transition-state theory on r²SCAN+rVV10 run on a-HfO2 (6.7 OH/nm²), (cyclopentadienyl)tris(dimethylamido)hafnium adsorbed on a full inhibitor layer of 1-octanethiol (bound by OctSH + OH* → C8H17S* + H2O; 4.2 per nm²), less one molecule per cell,, 1.19 nm² cell (remark: not checked against measurements; one patch of a glass that a learned potential made; with estimated vibrations) finished: Arrhenius activation energy of molecular desorption at 250 °C = 0.79 eV, log₁₀ of the Arrhenius prefactor for desorption of the intact molecule, in s⁻¹, at 250 °C = 19.1, 150 °C rate constant for desorption as the intact molecule, as log10(k/s⁻¹) = 9.7, 250 °C rate constant for desorption as the intact molecule, as log10(k/s⁻¹) = 11.5, 350 °C rate constant for desorption as the intact molecule, as log10(k/s⁻¹) = 12.7
transition-state theory on rev-vdW-DF2//r²SCAN+rVV10 run on Ru (0001), bare, RuO4 adsorbed on a full inhibitor layer of benzenethiol (bound by PhSH → C6H5S* + ½ H2; 1.9 per nm²), 1.57 nm² cell (remark: not checked against measurements; with estimated vibrations) finished: Arrhenius activation energy of molecular desorption at 250 °C = 1.67 eV, 150 °C rate constant for desorption as the intact molecule, as log10(k/s⁻¹) = -2.2, 250 °C rate constant for desorption as the intact molecule, as log10(k/s⁻¹) = 1.6, 350 °C rate constant for desorption as the intact molecule, as log10(k/s⁻¹) = 4.2